{"compound": "quartz (silicon(IV) oxide)", "space_group": "P3_221", "system": "Li_i-Sn_Si associate, charge +1", "method": "r²SCAN", "Bader charge of O (mean over 2 atoms 1.4 Å from the defect's centre) [e]": -1.46, "Bader charge of Si (mean over 2 atoms 2.8 Å from the defect's centre) [e]": 3.22, "Bader charge of O (mean over 2 atoms 2.9 Å from the defect's centre) [e]": -1.40, "Bader charge of O (mean over 2 atoms 3.2 Å from the defect's centre) [e]": -1.63, "Bader charge of O (mean over 2 atoms 3.6 Å from the defect's centre) [e]": -1.62, "Bader charge of Si (mean over 2 atoms 3.8 Å from the defect's centre) [e]": 3.22}